Calculations on BaSr3Zr4O12 (space group Pm) with DFT (r2SCAN) yield a hydrostatic piezoelectric coefficient dh of 0.4 pC/N, a max. piezoelectric shear coefficient d_shear of 3.9 pC/N and a k²_max (thickness-shear mode) of 0.3 %.
With r2SCAN+rVV10, we obtain for Sr3SiO (space group Pnma) a r2SCAN phonon thermal conductivity in the a direction at 300 K from Boltzmann transport theory of 2.77 W m-1 K-1, a lattice thermal conductivity along the b axis at 300 K (BTE, r2SCAN) of 2.72 W m-1 K-1, a c-axis κ_lat at 300 K from first-principles Boltzmann transport (r²SCAN) of 2.87 W m-1 K-1, a r2SCAN BTE mean free path Λ50 at 50% thermal conductivity accumulation at 300 K of 7.4 nm, an average LTC at 300 K excluding isotope scattering, from r2SCAN Boltzmann transport calculations of 2.81 W m-1 K-1 and a four-phonon contribution to the total scattering rate of heat-carrying phonons at 300 K (BTE, r2SCAN) of 14.6 %.
Calculations on SrCa2Lu6O12 (space group P-6) with DFT (r2SCAN) yield a r2SCAN phonon thermal conductivity in the a direction at 300 K from Boltzmann transport theory of 1.39 W m-1 K-1, a lattice thermal conductivity along the b axis at 300 K (BTE, r2SCAN) of 1.39 W m-1 K-1, a c-axis κ_lat at 300 K from first-principles Boltzmann transport (r²SCAN) of 3.87 W m-1 K-1, a r2SCAN BTE mean free path Λ50 at 50% thermal conductivity accumulation at 300 K of 6.6 nm, an average LTC at 300 K excluding isotope scattering, from r2SCAN Boltzmann transport calculations of 2.22 W m-1 K-1 and a four-phonon contribution to the total scattering rate of heat-carrying phonons at 300 K (BTE, r2SCAN) of 11.7 %.
With DFT (r2SCAN), we obtain for Ti5TaC6 (space group C2/m) a r2SCAN plasma frequency of 4.76 eV, a ρ(300 K) for 8 nm × 8 nm wire from r2SCAN of 34.0 μΩ·cm, an electrical resistivity due to phonon scattering at 77 K, calculated with Ziman's formula and the r2SCAN functional of 0.72 μΩ·cm, a Drude transport lifetime τtr at T = 300 K of 16.2 fs, a r2SCAN phonon-limited TCR at 300 K of 0.524 % per K and a ρ_max/ρ_min over crystal directions in r2SCAN of 1.04.
Calculations on AcNi2Ge2 (space group C2/c) with r2SCAN, from the Fermi surface yield an average Drude plasma frequency of 3.10 eV.
Calculations on Li2PdAl (space group F-43m) with r2SCAN, from the Fermi surface yield an average Drude plasma frequency of 7.64 eV.
With r2SCAN+rVV10, we obtain for LiAlTe2(110) surface (space group I-42d) a surface energy of 0.49 J/m2.
Calculations on Ca2MgIrO6 (space group P2_1/c) with DFT (r2SCAN) yield a V/N of 11.4 Å3/atom.